DFT results

## the gas-phase dissociative ionization e⁻ + Al(CF3)Cl2 → Al(CF3)Cl⁺ (rearranged) + Cl + 2 e⁻
r2SCAN-D4//ωB97X-D3(BJ) results
remark: not checked against measurements
thermochemical threshold energy at 0 K: 11.49 eV

## O solute at the (11-24)[1-100] symmetrical tilt grain boundary in hcp Ru, areal solute density 1/0.65 nm⁻²
DFT-PBEsol results
remark: only its sign in r2SCAN was checked against measurements
Rice-Wang change in the work of separation per solute atom (negative if embrittling) (solute at its most stable site on either fracture surface): -2.29 eV

## H at an interstitial site in amorphous In-Ga oxide (In:Ga = 2:1 at. ratio), site-averaged, E_F at the CBM, relative to ½H2
DD-PBE0 results
remark: a learned potential made the glass; not checked against measurements; some of its traps are shallow in r2SCAN, and may ionise in a larger cell
formation energy (charge -1): 0.69 eV

## corundum (alumina), iridium at the aluminum position (Ir(Al)), total magnetic moment 1 μB for q = -3 and 0 μB for q = -4
HISS results
remark: one charge is never the lowest (negative U); an unsure charge correction; one vibration describes it poorly; such values missed their lab check
Huang Rhys factor (charge -3, from the geometry of charge -4): 57
effective phonon energy (charge -3, along the -3/-4 configuration coordinate): 31 meV
Huang Rhys factor (charge -4, from the geometry of charge -3): 41
effective phonon energy (charge -4, along the -3/-4 configuration coordinate): 42 meV
emission width at 0 K (hole capture at charge -4): 0.53 eV

## Ni(PF3)4(ads) → Ni(PF3)3(ads) + PF3(ads) on mixed-terminated (Ni/Si) NiSi(111)
harmonic transition-state theory on RPBE//rev-vdW-DF2 results
remark: the reactant is unbound in this method, so this means little
log10 of the forward rate constant in s⁻¹ (200 °C): -5.0
log10 of the forward rate constant in s⁻¹ (300 °C): -2.1
log10 of the forward rate constant in s⁻¹ (400 °C): -0.1

## O/TiN(111) (1 ML in bulk-continuation N sites, 1/3 of the O present as OH), C atom (in C4H12N, which has no bond to the surface; bonded to 2 H and 2 C; one of 2 alike) of reacted BuNH2 (turned into C4H12N (with H from the slab, with no bond to the surface)), adsorbed at an areal density of 1.08/nm²
RPBE ΔSCF on r2SCAN+rVV10 geometries results
remark: not checked against measurements; an idealized termination; other products may be lower; the hole is probably overscreened in this small cell; a charge-transfer final state, so the main line may lie higher
core-level C 1s binding-energy shift (relative to C bonded to 2 H and 2 C in gaseous BuNH2, 1.52 and 1.52 Å from its heavy neighbours, after adding the adsorbate-free surface's work function): -0.71 eV

## (2×1) reconstruction of clean Si(001), band of the Ge-H stretch of GeH bonded to three Si (one mode per cell) at the reacting site after the step GeH4(g) → GeH3* + H* (at neighbouring atoms of two dimers in one row (bare Ge and bare Ge)), A_cell = 2.4 nm²
DFT-PBEsol results
remark: the product may have lower forms
harmonic wavenumber: 1992 cm-1

## monoclinic IGZO in P2/m, oxygen interstitial (O(i)), row-ordered Ga/Zn, charge state 0, at the O site coordinated to 1 Ga (1.94 Å) and 3 In (2.21–2.23 Å)
DFT-r2SCAN results
remark: such values missed their lab check
initial-state O 1s binding-energy shift from the perfect crystal (one atom 0.0 Å from the defect's centre): 1.37 eV
initial-state O 1s binding-energy shift from the perfect crystal (one atom 1.5 Å from the defect's centre): 1.25 eV
initial-state O 1s binding-energy shift from the perfect crystal (one atom 2.5 Å from the defect's centre): -0.10 eV
initial-state O 1s binding-energy shift from the perfect crystal (mean over 4 atoms 2.9 Å from the defect's centre): -0.03 eV
initial-state O 1s binding-energy shift from the perfect crystal (mean over 2 atoms 3.1 Å from the defect's centre): 0.16 eV
initial-state O 1s binding-energy shift from the perfect crystal (one atom 3.4 Å from the defect's centre): -0.01 eV

## bare, unpassivated (110) RuAl, O atom (in Cl3OW; bonded to W, and to Al of the surface) of reacted WOCl4 (split into Cl3OW (on Al and Ru) and Cl (on Al and Ru)), adsorbed at an areal density of 1.00/nm²
r2SCAN on r2SCAN+rVV10 geometries results
remark: other products may be lower
Bader charge of O (ground state): -1.09 e
Bader charge of O (with the core hole, counting its charge): -0.74 e
adsorbate's gain of Bader electrons with the core hole (which overstates the charge transfer): 0.84

## gas-phase reaction e + Nb(SH) → SH⁺ + Nb + 2e
CCSD(T)//ωB97X-D3(BJ) results
remark: not checked against measurements
thermochemical threshold energy at 0 K: 13.91 eV

## adsorbed CHCCCHCHC on Rh(211)
rev-vdW-DF2 results
remark: this method missed its lab check
formation energy (against CH4(g) and H2(g)): 5.87 eV

## hydroxylated (101) surface of α-cristobalite SiO2, 4.9 OH nm⁻², all single silanols, reaction O-H* + Si(nPr)Cl3 → O-SiCl3* + C3H8 (first ligand exchange), lateral cell area of 1.63 nm²
r2SCAN+rVV10 results
H-C distance at the transition state (a bond that the reaction forms): 1.35 Å
Si-O distance at the transition state (a bond that the reaction forms): 1.79 Å
O-H distance at the transition state (a bond that the reaction breaks): 1.26 Å
Si-C distance at the transition state (a bond that the reaction breaks): 2.08 Å
lower bound on the transition state's imaginary frequency: 1135 cm-1

## bare NiAl(110), surface Al atom (bonded to 6 Ni and 2 Al, and to N of the adsorbate; 0.6 Å above the adsorbate-free surface's top heavy atom) beside intact adsorbed HfCp(NMe2)3, coverage 1.08 per nm²
r2SCAN ΔSCF on r2SCAN+rVV10 geometries results
remark: its lab check passed, but had no case like this; its calibration, in a metal, may not carry over
core-level Al 2p3/2 binding energy (from the Fermi level, calibrated to one measured line): 72.72 eV

## gas-phase reaction Ag(iPr-amd) → Ag + iPr-amd, iPr-amd: N,N'-diisopropylacetamidinato
a collision-limit estimate on ωB97M(2)//PBE0-D3(BJ) results
remark: not checked against measurements
log10 of an upper bound on the high-pressure rate constant in s⁻¹ (200 °C): -6.2
log10 of an upper bound on the high-pressure rate constant in s⁻¹ (300 °C): -2.2
log10 of an upper bound on the high-pressure rate constant in s⁻¹ (400 °C): 0.6

## CH3CH2OH(a) → CH3CHOH(a) + H(a) on the Ni(111) facet
rev-vdW-DF2 results
remark: not checked against measurements
reaction energy (each species adsorbed separately): 0.07 eV

## gaseous SeMe(NHMe), name: methyl(methylamido)selenium
binary-encounter-Bethe (BEB) theory on Hartree-Fock orbitals with an ωB97M-V threshold results
remark: not checked against measurements
total electron-impact ionization cross section at 70 eV: 12.3 Å²
total electron-impact ionization cross section at 100 eV: 11.8 Å²
total electron-impact ionization cross section at 200 eV: 9.12 Å²
total electron-impact ionization cross section at 500 eV: 5.26 Å²
total electron-impact ionization cross section at 1000 eV: 3.16 Å²

## non-crystalline Si3N4 with 4.3 surface NH2 and 4.3 surface NH per square nanometer, MoCl5 adsorbed on a full inhibitor layer of methanesulfonic acid (bound by MeSO3H + NH2* → CH3SO3* + NH3; 3.4 per nm²), cell footprint 1.16 nm², gas pressure set to 10 Pa
transition-state theory on optB88-vdW//r2SCAN+rVV10 results
remark: not checked against measurements; one patch of a glass that a learned potential made; the slab has a lower form; with estimated vibrations
log10 of the equilibrium fractional coverage by the intact molecule, ignoring reactions (400 °C): -8.7

## reactant complex of the gas-phase oxidative addition Ir(MeCp) + CH3CH2I → Ir(C2H5)(MeCp)I, triplet state
PW6B95-D3(BJ)//ωB97X-D3(BJ) results
remark: not checked against measurements; strong spin-orbit coupling is left out
enthalpy at 298 K relative to the separated reactants: -142.8 kJ/mol

## gaseous SBr2, name: sulfur dibromide
ωB97M-V//ωB97X-D3(BJ) results
S 3p share of the orbital emptied by vertical ionization: 58 %
Br 4p share of the orbital emptied by vertical ionization: 41 %
root-mean-square radius of the orbital emptied by vertical ionization: 1.8 Å

## gaseous FNO2⁺, doublet, in loosely held pieces, cation of: nitryl fluoride
ωB97X-D3(BJ) results
harmonic wavenumber (mode 1 of 6 in ascending order): 82 cm-1
harmonic wavenumber (mode 2 of 6 in ascending order): 115 cm-1
harmonic wavenumber (mode 3 of 6 in ascending order): 659 cm-1
harmonic wavenumber (mode 4 of 6 in ascending order): 671 cm-1
harmonic wavenumber (mode 5 of 6 in ascending order): 1502 cm-1
harmonic wavenumber (mode 6 of 6 in ascending order): 2506 cm-1

## free-standing ZrO2 slab (parent phase: tetragonal P42/nmc, orientation: (100), cation layers: 10), indices in the a, b, c = 3.6, 3.6, 5.2 Å setting, adsorbate-free
one-shot HSE06 on r2SCAN+rVV10 orbitals and geometries results
remark: not checked against measurements
energy of the crystal that it was cut from relative to the bulk monoclinic (P21/c) phase: 96.6 meV per cation

## amorphous indium gallium zinc oxide with an atomic ratio of In:Ga:Zn = 2:1:2, In atom (bonded to 5 O; 2.65 Å from the defect) at an O vacancy holding two H (charge +2; as one H on metal and a hydroxyl; the missing O was bonded to 3 In and 1 Ga; nearest metals Ga at 1.8 Å, In at 2.3 Å, In at 2.5 Å, In at 2.5 Å and Ga at 3.6 Å)
DFT-r2SCAN results
remark: such values missed their lab check, which had only other elements; a learned potential made the glass
quadrupole coupling C_Q of ¹¹⁵In: 301 MHz
field-gradient asymmetry η: 0.29

## W(110) under 1.5% of biaxial tension
DFT-PBEsol results
work function: 4.86 eV

## amorphous indium gallium zinc oxide with an atomic ratio of In:Ga:Zn = 1:2:1, In atom (neighbours O at 2.04, 2.07, 2.12, 2.15 and 2.18 Å; nearest metal In at 3.14 Å; 2.37 Å from the defect) at an O vacancy (charge +2; the missing O was bonded to 2 In and 1 Ga; nearest metals In at 2.4 Å, Ga at 2.6 Å, Ga at 2.8 Å, In at 3.0 Å and Ga at 3.2 Å)
HSE06 on r2SCAN geometries results
remark: such values missed their lab check, which had only other elements; a learned potential made the glass
quadrupole coupling C_Q of ¹¹⁵In: -207 MHz
field-gradient asymmetry η: 0.81